Computed values

1. RuSi (F-43m): AM05 total energy with respect to the P213 structure 1137 meV atom⁻¹
2. cobalt monosilicide (CoSi) (Fm-3m): rSCAN (remark: doubtful: it includes the strain energy of another functional's geometry) total energy with respect to the P213 structure 755.5 meV atom⁻¹